Within r2SCAN+rVV10, an antipolar o-HfO2 (100) film (Pbca, freestanding, 6 cation layers thick) (indexed on a 10.0 × 5.2 × 5.0 Å cell, with 1 × (O replaced by 2 Cl) on each face per 26 Å² cell) (remark: not checked against measurements; the k-mesh can miss a band edge) is found to have an E_ea relative to the bulk conduction-band edge (mean of both sides) of 4.11 eV.
a free-standing (110) slab of monoclinic (P21/c) ZrO2 with 8 cation layers (with 4 H2O taken up on each face per 39 Å² cell) was studied in one-shot HSE06 on r2SCAN+rVV10 orbitals and geometries (remark: not checked against measurements; some molecules are loosely bound and turn easily; sensitive to the arrangement of H; the k-mesh can miss a band edge), where its E_ea relative to the bulk conduction-band edge (mean of both sides) equals 2.22 eV.